Nb4N3 (space group I4/mmm), chromium impurity atoms dissolved, chemical potentials bounded by the elemental phases or spontaneous vacancy formation, competing compounds not considered | DFT-r2SCAN (remark: this method missed its lab check) | equilibrium activation energy of diffusion by Nb vacancies, from its most stable site (Nb-rich) 4.94 eV | equilibrium activation energy of diffusion by Nb vacancies, from its most stable site (N-rich) 3.31 eV
Nb2N (diniobium nitride) (space group P-31m), indium impurity atoms dissolved, chemical potentials bounded by the elemental phases or spontaneous vacancy formation, competing compounds not considered | RPBE on r²SCAN geometries (remark: the same calculation in r2SCAN missed its lab check) | equilibrium activation energy of diffusion by Nb vacancies, from its most stable site (Nb-rich) 5.50 eV | equilibrium activation energy of diffusion by Nb vacancies, from its most stable site (N-rich) 4.28 eV